Relaxed structures from a DFT study of Cr on Si's site at the 90° Shockley partial in Si (Fd-3m)

They can include metastable forms and reference structures, such as a clean host or a free molecule. Learned potentials proposed many of the starting structures, and made any amorphous part.

The defect in the dipole's cell (CrSi575, net moment 2 μB), relaxed in r2SCAN:
576
Lattice="18.8602 -18.9094 0.0129 21.0645 18.9094 -0.0214 0 0 15.3992" pbc="T T T"
Si 19.641 -16.15 0.018
Si 21.829 -15.347 0.019
Si 15.065 -13.004 0.011
Si 21.737 -12.99 0.013
Si 17.288 -12.206 0.014
Si 23.922 -12.16 0.012
Si 10.547 -9.878 0.011
Si 17.26 -9.84 0.011
Si 23.899 -9.818 0.008
Si 19.486 -9.054 0.011
Si 19.519 -6.693 0.011
Si 26.13 -6.695 0.001
Si 8.26 -5.885 0.009
Si 15.069 -5.899 0.004
Si 21.748 -5.902 0.008
Si 28.343 -5.928 0.023
Si 34.83 -3.659 0.001
Si 28.391 -3.582 0.032
Si 15.168 -3.533 0.004
Si 21.853 -3.543 0.009
Si 3.682 -2.756 0.02
Si 17.442 -2.758 0.005
Si 24.088 -2.751 0.001
Si 17.737 -0.408 0.013
Si 1.085 0.397 0.031
Si 19.976 0.396 -0.005
Si 20.251 2.746 0.006
Si 34.028 2.686 0.013
Si 7.339 2.791 0.001
Si 13.741 2.894 0.016
Si 29.264 3.442 0.039
Si 22.498 3.545 0.006
Si 36.233 3.541 0.009
Si 15.95 3.605 0.007
Si 29.349 5.831 0.015
Si 16.013 5.94 0.01
Si 22.612 5.903 0.003
Si 31.603 6.626 -0.011
Si 18.224 6.707 0.003
Si 24.855 6.681 0.005
Si 24.889 9.048 0.002
Si 11.642 9.064 -0.009
Si 18.248 9.053 0.006
Si 13.848 9.826 0.025
Si 20.456 9.847 -0.001
Si 27.124 9.833 0.013
Si 20.424 12.202 -0.002
Si 27.102 12.207 0.001
Si 16.031 12.921 -0.004
Si 22.632 12.995 -0.005
Si 22.539 15.354 -0.006
Si 18.119 16.127 -0.006
Si 3.35 -0.397 0.081
Si 7.63 0.428 0.071
Si 13.829 12.16 0.058
Si 30.609 -2.867 0.166
Si 13.348 0.612 0.263
Si 31.172 -0.635 0.691
Si 11.134 0.616 1.255
Si 33.37 -0.625 1.682
Si 11.721 -3.426 1.805
Si 10.576 2.868 1.759
Si 16.331 -16.149 1.946
Si 18.53 -15.345 1.946
Si 18.421 -12.989 1.937
Si 25.023 -12.958 1.922
Si 13.893 -12.26 1.935
Si 20.628 -12.197 1.936
Si 13.891 -9.867 1.927
Si 20.597 -9.841 1.933
Si 27.186 -9.817 1.907
Si 16.131 -9.065 1.938
Si 29.404 -9.094 1.927
Si 9.431 -9.047 1.938
Si 22.806 -9.041 1.934
Si 29.402 -6.773 1.935
Si 16.167 -6.688 1.94
Si 22.836 -6.691 1.932
Si 9.436 -6.641 1.927
Si 18.414 -5.909 1.937
Si 25.051 -5.907 1.926
Si 11.687 -5.826 1.867
Si 25.143 -3.555 1.927
Si 4.835 -3.533 1.949
Si 18.519 -3.545 1.94
Si 33.763 -2.915 1.938
Si 20.77 -2.753 1.931
Si 14.058 -2.703 1.908
Si 21.042 -0.401 1.914
Si 27.616 -0.426 1.882
Si 23.312 0.39 1.866
Si 37.721 0.402 1.924
Si 23.599 2.741 1.924
Si 4.075 2.761 1.934
Si 16.962 2.755 1.937
Si 32.726 3.376 1.917
Si 19.187 3.544 1.933
Si 25.883 3.496 1.924
Si 6.226 3.609 1.905
Si 12.709 3.73 1.921
Si 32.717 5.792 1.913
Si 19.294 5.899 1.93
Si 25.981 5.871 1.919
Si 12.732 6.038 1.931
Si 14.947 6.739 1.935
Si 21.517 6.697 1.927
Si 8.341 6.769 1.862
Si 28.263 9.034 1.936
Si 14.952 9.067 1.947
Si 21.554 9.057 1.927
Si 17.155 9.839 1.933
Si 23.778 9.848 1.925
Si 17.124 12.179 1.935
Si 23.756 12.212 1.924
Si 19.313 12.985 1.925
Si 25.979 13.011 1.926
Si 19.219 15.335 1.921
Si 21.403 16.143 1.919
Si 21.09 18.501 1.931
Si 31.597 -6.016 2.024
Si 27.36 -2.783 1.958
Si 7.059 -2.706 1.956
Si 14.529 -0.374 2.009
Si 4.481 0.415 2.001
Si 16.746 0.4 1.961
Si 30.366 2.654 2.005
Si 28.243 6.636 1.955
Si 31.585 -3.693 2.102
Si 6.794 -0.339 2.107
Si 29.814 0.343 2.314
Si 11.233 -0.342 3.462
Si 34.263 0.334 3.69
Si 9.467 3.684 3.694
Si 26.089 -9.067 3.84
Si 12.775 -9.035 3.844
Si 12.793 -6.634 3.823
Si 24.078 -2.758 3.848
Si 10.66 -2.65 3.752
Si 24.296 -0.403 3.823
Si 36.574 -0.419 3.792
Si 26.515 0.371 3.774
Si 33.98 2.701 3.822
Si 13.68 2.783 3.827
Si 22.509 3.541 3.848
Si 36.206 3.529 3.834
Si 22.624 5.904 3.847
Si 9.448 6.009 3.764
Si 31.607 6.629 3.848
Si 24.87 6.686 3.842
Si 24.908 9.062 3.844
Si 20.415 12.193 3.85
Si 27.146 12.256 3.845
Si 22.621 12.986 3.846
Si 22.522 15.343 3.843
Si 18.113 16.143 3.842
Si 19.649 -16.145 3.871
Si 21.835 -15.341 3.871
Si 15.061 -13.014 3.856
Si 21.733 -12.991 3.862
Si 17.285 -12.215 3.86
Si 23.925 -12.193 3.857
Si 10.547 -9.875 3.859
Si 17.261 -9.85 3.858
Si 23.89 -9.849 3.855
Si 19.487 -9.061 3.858
Si 19.522 -6.701 3.856
Si 26.095 -6.739 3.851
Si 28.31 -6.036 3.856
Si 15.054 -5.872 3.863
Si 21.746 -5.905 3.856
Si 8.324 -5.806 3.862
Si 28.334 -3.728 3.865
Si 34.825 -3.621 3.89
Si 15.128 -3.495 3.869
Si 21.851 -3.55 3.852
Si 8.312 -3.39 3.853
Si 3.658 -2.764 3.865
Si 17.421 -2.745 3.866
Si 3.339 -0.404 3.872
Si 17.721 -0.395 3.922
Si 1.108 0.406 3.85
Si 13.43 0.425 3.901
Si 19.992 0.394 3.873
Si 20.262 2.746 3.856
Si 26.98 2.701 3.87
Si 7.295 2.893 3.856
Si 15.895 3.554 3.856
Si 29.353 5.821 3.906
Si 15.988 5.906 3.859
Si 18.205 6.684 3.853
Si 11.64 6.774 3.852
Si 18.237 9.033 3.853
Si 11.637 9.094 3.86
Si 13.856 9.816 3.88
Si 20.444 9.837 3.852
Si 27.147 9.864 3.852
Si 13.843 12.138 3.916
Si 16.024 12.948 3.867
Si 30.469 -2.866 4.029
Si 29.322 3.421 3.97
Si 7.705 0.603 4.123
Si 29.911 -0.612 4.528
Si 9.908 0.608 5.123
Si 27.696 -0.609 5.523
Si 10.443 2.852 5.627
Si 11.711 -3.436 5.738
Si 33.418 -0.432 5.722
Si 37.701 0.395 5.71
Si 8.355 6.75 5.714
Si 21.106 18.51 5.746
Si 16.295 -16.156 5.787
Si 18.505 -15.357 5.792
Si 18.411 -12.998 5.789
Si 25.022 -12.943 5.796
Si 13.938 -12.209 5.782
Si 20.62 -12.208 5.788
Si 20.587 -9.852 5.786
Si 13.914 -9.833 5.769
Si 27.194 -9.826 5.76
Si 9.43 -9.05 5.786
Si 22.795 -9.059 5.78
Si 29.399 -9.062 5.795
Si 16.15 -9.049 5.781
Si 16.181 -6.682 5.777
Si 22.818 -6.712 5.782
Si 29.398 -6.739 5.804
Si 9.435 -6.648 5.784
Si 31.602 -5.997 5.847
Si 18.426 -5.906 5.781
Si 25.029 -5.941 5.776
Si 11.682 -5.834 5.762
Si 25.093 -3.605 5.779
Si 4.82 -3.547 5.779
Si 18.534 -3.548 5.779
Si 27.302 -2.892 5.77
Si 20.784 -2.752 5.779
Si 33.707 -2.796 5.788
Si 7.031 -2.709 5.77
Si 14.018 -2.697 5.818
Si 21.065 -0.403 5.79
Si 4.322 0.409 5.823
Si 16.586 0.405 5.845
Si 23.304 0.402 5.772
Si 16.945 2.748 5.783
Si 4.082 2.773 5.782
Si 23.594 2.753 5.778
Si 19.177 3.537 5.775
Si 25.869 3.528 5.774
Si 32.857 3.505 5.784
Si 6.237 3.632 5.8
Si 12.655 3.585 5.754
Si 12.7 5.93 5.763
Si 19.291 5.894 5.776
Si 25.969 5.895 5.775
Si 32.781 5.878 5.771
Si 14.912 6.696 5.786
Si 21.517 6.689 5.771
Si 28.225 6.667 5.8
Si 14.935 9.035 5.802
Si 21.553 9.049 5.772
Si 28.256 9.052 5.782
Si 17.144 9.812 5.778
Si 23.777 9.837 5.769
Si 17.124 12.152 5.776
Si 23.751 12.202 5.767
Si 19.307 12.986 5.773
Si 25.971 12.999 5.767
Si 19.219 15.343 5.769
Si 21.406 16.147 5.768
Si 31.58 -3.673 5.905
Si 6.53 -0.374 5.883
Si 14.264 -0.336 5.947
Si 30.632 2.681 5.881
Si 31.232 0.374 6.18
Si 9.815 -0.373 7.309
Si 26.78 0.336 7.542
Si 10.41 -2.682 7.595
Si 24.456 -0.408 7.641
Si 34.519 0.371 7.609
Si 9.463 3.677 7.587
Si 9.44 6 7.642
Si 19.644 -16.149 7.715
Si 21.831 -15.346 7.717
Si 15.069 -12.999 7.714
Si 21.737 -12.989 7.713
Si 17.29 -12.203 7.716
Si 23.922 -12.159 7.712
Si 10.549 -9.867 7.714
Si 17.261 -9.838 7.712
Si 23.899 -9.817 7.708
Si 12.785 -9.054 7.696
Si 19.487 -9.052 7.711
Si 26.107 -9.034 7.686
Si 12.815 -6.669 7.674
Si 19.521 -6.692 7.711
Si 26.13 -6.694 7.701
Si 8.261 -5.884 7.708
Si 15.071 -5.898 7.704
Si 21.749 -5.901 7.708
Si 28.342 -5.926 7.725
Si 28.389 -3.58 7.734
Si 34.811 -3.637 7.686
Si 8.188 -3.51 7.698
Si 15.169 -3.531 7.703
Si 21.856 -3.542 7.709
Si 3.683 -2.755 7.719
Si 17.443 -2.758 7.704
Si 24.091 -2.751 7.702
Si 17.738 -0.408 7.712
Si 36.728 -0.412 7.666
Si 1.087 0.398 7.73
Si 19.976 0.395 7.694
Si 20.247 2.745 7.701
Si 27.018 2.698 7.663
Si 34.007 2.705 7.719
Si 7.339 2.791 7.701
Si 13.74 2.894 7.716
Si 29.329 3.44 7.734
Si 22.491 3.545 7.694
Si 36.221 3.546 7.706
Si 15.948 3.604 7.707
Si 29.357 5.836 7.713
Si 16.012 5.939 7.709
Si 22.611 5.904 7.7
Si 31.608 6.641 7.696
Si 11.644 6.743 7.684
Si 18.224 6.706 7.702
Si 24.854 6.684 7.698
Si 11.642 9.066 7.693
Si 18.249 9.051 7.703
Si 24.889 9.05 7.698
Si 13.847 9.829 7.727
Si 20.455 9.848 7.697
Si 27.122 9.84 7.703
Si 20.424 12.203 7.696
Si 27.102 12.213 7.696
Si 16.023 12.937 7.69
Si 22.632 12.996 7.694
Si 22.54 15.354 7.692
Si 18.107 16.133 7.691
Si 3.352 -0.396 7.781
Si 7.631 0.428 7.771
Si 13.826 12.163 7.762
Si 30.601 -2.844 7.866
Si 13.348 0.612 7.963
Si 31.138 -0.598 8.375
Si 11.134 0.616 8.955
Si 33.348 -0.613 9.369
Si 11.721 -3.425 9.505
Si 10.576 2.868 9.459
Si 16.332 -16.149 9.636
Si 18.53 -15.345 9.641
Si 18.421 -12.989 9.638
Si 25.024 -12.957 9.622
Si 13.893 -12.259 9.637
Si 20.629 -12.197 9.636
Si 13.891 -9.866 9.629
Si 20.598 -9.841 9.633
Si 27.187 -9.815 9.608
Si 16.131 -9.064 9.639
Si 29.404 -9.089 9.628
Si 9.431 -9.043 9.641
Si 22.806 -9.04 9.634
Si 29.402 -6.768 9.637
Si 16.167 -6.688 9.641
Si 22.837 -6.69 9.633
Si 9.437 -6.638 9.629
Si 18.414 -5.908 9.637
Si 25.053 -5.905 9.627
Si 11.688 -5.825 9.568
Si 25.145 -3.553 9.63
Si 4.835 -3.533 9.648
Si 18.519 -3.545 9.64
Si 33.754 -2.903 9.631
Si 20.77 -2.753 9.63
Si 14.058 -2.702 9.608
Si 21.045 -0.402 9.613
Si 27.619 -0.421 9.59
Si 23.316 0.389 9.563
Si 37.718 0.401 9.614
Si 23.593 2.742 9.605
Si 4.076 2.762 9.633
Si 16.962 2.754 9.636
Si 32.723 3.382 9.639
Si 19.187 3.544 9.631
Si 25.872 3.502 9.587
Si 6.227 3.61 9.605
Si 12.709 3.73 9.621
Si 32.717 5.797 9.621
Si 19.294 5.899 9.628
Si 25.977 5.877 9.613
Si 12.732 6.037 9.631
Si 14.947 6.739 9.634
Si 21.517 6.697 9.625
Si 28.233 6.658 9.635
Si 8.341 6.771 9.562
Si 28.259 9.049 9.625
Si 14.953 9.066 9.646
Si 21.554 9.057 9.625
Si 17.155 9.84 9.627
Si 23.778 9.848 9.623
Si 17.123 12.18 9.623
Si 23.756 12.212 9.622
Si 19.312 12.986 9.621
Si 25.979 13.011 9.624
Si 19.217 15.336 9.613
Si 21.401 16.143 9.615
Si 21.087 18.501 9.625
Si 31.594 -6.003 9.726
Si 27.362 -2.777 9.66
Si 7.06 -2.706 9.655
Si 14.529 -0.374 9.709
Si 4.482 0.415 9.701
Si 16.746 0.4 9.66
Si 30.357 2.672 9.739
Si 31.576 -3.676 9.801
Si 6.794 -0.339 9.806
Si 29.81 0.359 10.037
Si 11.233 -0.342 11.162
Si 34.268 0.321 11.383
Si 9.467 3.684 11.395
Si 26.093 -9.06 11.54
Si 12.773 -9.036 11.546
Si 12.792 -6.635 11.524
Si 24.077 -2.756 11.549
Si 10.66 -2.65 11.453
Si 24.297 -0.402 11.524
Si 36.578 -0.424 11.483
Si 1.106 0.405 11.546
Si 26.514 0.378 11.478
Si 26.925 2.719 11.546
Si 33.998 2.685 11.525
Si 13.682 2.782 11.527
Si 22.511 3.541 11.54
Si 36.218 3.524 11.528
Si 22.623 5.905 11.544
Si 9.448 6.009 11.464
Si 24.868 6.688 11.539
Si 18.238 9.034 11.549
Si 24.907 9.063 11.542
Si 20.445 9.836 11.55
Si 20.415 12.192 11.547
Si 27.145 12.256 11.545
Si 22.622 12.985 11.545
Si 22.522 15.341 11.54
Si 18.118 16.139 11.538
Si 19.649 -16.146 11.568
Si 21.834 -15.34 11.569
Si 15.058 -13.019 11.558
Si 21.734 -12.989 11.561
Si 17.283 -12.217 11.561
Si 23.927 -12.19 11.557
Si 10.546 -9.88 11.563
Si 17.261 -9.852 11.558
Si 23.894 -9.845 11.555
Si 19.486 -9.062 11.557
Si 19.522 -6.701 11.557
Si 26.102 -6.729 11.552
Si 28.318 -6.018 11.559
Si 15.054 -5.873 11.563
Si 21.746 -5.904 11.556
Si 8.323 -5.805 11.563
Si 28.348 -3.704 11.57
Si 34.835 -3.635 11.57
Si 15.128 -3.495 11.569
Si 21.851 -3.549 11.552
Si 8.312 -3.389 11.553
Si 3.657 -2.765 11.563
Si 17.421 -2.745 11.566
Si 3.337 -0.405 11.57
Si 17.722 -0.395 11.621
Si 13.43 0.425 11.601
Si 19.993 0.394 11.571
Si 20.264 2.746 11.553
Si 7.294 2.893 11.556
Si 29.21 3.49 11.626
Si 15.898 3.553 11.556
Si 15.99 5.905 11.558
Si 29.329 5.862 11.588
Si 31.6 6.623 11.555
Si 18.206 6.685 11.551
Si 11.64 6.774 11.552
Si 11.638 9.094 11.559
Si 13.856 9.816 11.578
Si 27.146 9.865 11.55
Si 13.843 12.139 11.61
Si 16.028 12.938 11.557
Si 30.481 -2.828 11.736
Si 7.704 0.603 11.823
Si 29.944 -0.549 12.274
Si 9.907 0.608 12.823
Si 27.709 -0.583 13.235
Si 10.444 2.852 13.327
Si 11.71 -3.437 13.438
Si 33.494 -0.506 13.422
Si 37.702 0.39 13.407
Si 8.355 6.751 13.413
Si 21.107 18.509 13.443
Si 16.3 -16.16 13.486
Si 18.508 -15.358 13.491
Si 18.411 -12.999 13.488
Si 25.022 -12.943 13.495
Si 13.922 -12.223 13.48
Si 20.62 -12.207 13.487
Si 20.588 -9.851 13.485
Si 13.909 -9.843 13.468
Si 27.195 -9.825 13.46
Si 9.427 -9.052 13.487
Si 16.145 -9.055 13.48
Si 22.796 -9.057 13.479
Si 29.4 -9.062 13.494
Si 16.179 -6.686 13.477
Si 22.821 -6.709 13.482
Si 29.401 -6.739 13.503
Si 9.434 -6.65 13.484
Si 31.605 -5.996 13.542
Si 18.424 -5.908 13.48
Si 25.032 -5.935 13.476
Si 11.681 -5.835 13.462
Si 25.098 -3.597 13.479
Si 4.819 -3.55 13.479
Si 18.532 -3.549 13.479
Si 27.308 -2.873 13.472
Si 20.782 -2.753 13.479
Si 33.744 -2.848 13.489
Si 7.029 -2.709 13.47
Si 14.018 -2.697 13.517
Si 21.062 -0.403 13.489
Si 4.32 0.408 13.521
Si 16.587 0.406 13.545
Si 23.3 0.404 13.471
Cr 30.556 2.605 13.522
Si 16.95 2.749 13.484
Si 4.079 2.773 13.482
Si 23.583 2.755 13.478
Si 32.864 3.437 13.481
Si 19.183 3.537 13.475
Si 25.85 3.535 13.475
Si 6.236 3.631 13.5
Si 12.656 3.584 13.454
Si 32.769 5.83 13.47
Si 12.701 5.93 13.462
Si 19.292 5.896 13.476
Si 25.963 5.899 13.476
Si 14.914 6.695 13.484
Si 21.519 6.688 13.471
Si 28.217 6.673 13.503
Si 14.936 9.035 13.499
Si 21.554 9.048 13.472
Si 28.252 9.056 13.485
Si 17.146 9.81 13.476
Si 23.779 9.836 13.47
Si 17.126 12.15 13.473
Si 23.751 12.2 13.467
Si 19.31 12.983 13.471
Si 25.971 12.995 13.469
Si 19.222 15.339 13.467
Si 21.408 16.146 13.467
Si 31.592 -3.671 13.598
Si 6.528 -0.374 13.582
Si 14.265 -0.335 13.646
Si 31.377 0.325 13.924
Si 9.814 -0.374 15.008
Si 26.764 0.341 15.245
Si 10.409 -2.682 15.295
Si 24.447 -0.409 15.342
Si 34.541 0.353 15.317
Si 9.463 3.677 15.286
Si 9.44 6 15.34
Si 12.782 -9.059 15.394
Si 26.107 -9.035 15.385
Si 12.813 -6.672 15.373
Si 8.187 -3.511 15.397
Si 36.747 -0.419 15.373
Si 26.978 2.703 15.375
Si 11.644 6.742 15.382
